Computed values

surface reaction Mo(C2H4)F4_ads → MoF4_ads + C2H4_ads over Mo(110) by optB88-vdW//rev-vdW-DF2 (remark: this method puts whole depositions too far uphill) -> reaction energy with each species adsorbed separately -0.50 eV
amorphous SiO2 with a methylated surface, used as a model of SiOCH, having 2.8 Si-CH3 and 1.4 OH per square nanometer, reaction OH* + FC6H4NH2 → C6H5FN* + H2O, 1.45 nm² supercell by optB88-vdW//r2SCAN+rVV10 (remark: not checked against measurements; one patch of a glass that a learned potential made; the slab may have a lower form) -> ΔE_rxn (separated reactants → adsorbed products) -0.39 eV, ΔE_rxn (separated reactants → separated products) 0.04 eV, energy cost of desorbing the volatile by-product 0.43 eV
the reaction RuO(EtCp)* → RuO* + (EtCp)* on Ru(0001) by rev-vdW-DF2 (remark: this method puts whole depositions too far uphill) -> reaction energy with each species adsorbed separately -0.11 eV